* Ge₂SeTe [#160]: DFT (LDA) calculated widest band gap in the vicinity of the Fermi level 0.357 eV, calculated E_gap (HOMO-LUMO) 0.357 eV